Calculations on the (010) surface of SrHOBr [C2/m] (6.4 Å film) with MS1 yield an electron affinity (EA) of 1.3 eV.
Calculations on a rhenium dopant on a tin site in rock salt SnSe (site fraction 1/16) with vdW-DF2 (remark: doubtful: the moment doesn't fit the electron count, so bands are partly filled on this k-mesh) yield a net μ_spin per cell of 4.335 μ_B and a largest single-site spin moment (m_max) of 2.617 μ_B.
With optB88-vdW, we obtain for neutral Te on the S site (TeS) (site 2 of 2) in Hf3S2Se3Te [Cm] (27-atom cell, chemical potentials of the pure elements) (remark: doubtful: it includes the strain energy of another functional's geometry) a formation energy E_f of 1.5 eV.
With HSE06, we obtain for In5GaN6 [Cm] a calculated widest band gap in the vicinity of the Fermi level of 0.955 eV and a calculated energy separation between the highest filled and lowest empty states of 0.955 eV.